FeP2RhSr (space group I-4m2, #119)
functional: r²SCAN + spin-orbit coupling
local orbital moment on Fe for spin quantisation along the c axis: 0.020 μ_B
μ_orb of Fe (spins ∥ [1 −1 0]): 0.061 μ_B